Computed values

Calculations on the gas-phase dissociative electron attachment e⁻ + SH → S⁻ + H with PBE0-D3(BJ)//ωB97X-D3(BJ) (remark: not checked against measurements) yield a 0 K thermochemical limit for the reaction of 1.53 eV.
With LAK on r2SCAN geometries, we obtain for an O atom (bonded to 4 In; 2.93 Å from the defect) at an O vacancy (charge 0; the missing O was bonded to 3 In and 1 Ga; nearest metals Ga at 1.8 Å, In at 1.8 Å, In at 2.2 Å, In at 2.5 Å and Ga at 3.3 Å) in amorphous InGaO_x (In/Ga = 1/1) (remark: such values missed their lab check; a learned potential made the glass) a ¹⁷O QCC (C_Q) of -2.84 MHz.